We ran r²SCAN on HSE06 geometries on an Au substitutional on Mg in rock-salt MgO (charge 0, spin 1/2, about D4h symmetry, nucleus: Mg with 6 O at 2.04 to 2.11 Å, 4.24 Å from the atom with the most spin, mean of 4 alike) (remark: the isotropic part lacks core polarization) and found that its isotropic ²⁵Mg hyperfine coupling a is -3.25 MHz and its axial ²⁵Mg hyperfine coupling b (A∥ = a + 2b) is -0.48 MHz.